According to r2SCAN+U and HSE06, Ca2CrVO7 (space group Cm) has a second-order elastic constant C46 of 16.4 GPa.
At the r2SCAN+rVV10 and r2SCAN level, La2Se2S (space group Cmc2_1) shows a second-order elastic constant C44 of 22.8 GPa, a second-order elastic constant C55 of 34.1 GPa and a second-order elastic constant C66 of 28.4 GPa.
At the r2SCAN+U and HSE06 level, SnCrGeO6 (space group P4_2nm) shows a second-order elastic constant C11 of 312 GPa, a second-order elastic constant C12 of 200 GPa, a second-order elastic constant C13 of 167 GPa, a second-order elastic constant C33 of 480 GPa, a second-order elastic constant C44 of 36.6 GPa and a second-order elastic constant C66 of 231 GPa.
According to r2SCAN+rVV10 and r2SCAN, Al2SiTe (space group I-42d) has a second-order elastic constant C11 of 89.2 GPa, a second-order elastic constant C12 of 45.0 GPa, a second-order elastic constant C13 of 44.4 GPa, a second-order elastic constant C33 of 93.3 GPa, a second-order elastic constant C44 of 41.4 GPa and a second-order elastic constant C66 of 41.9 GPa.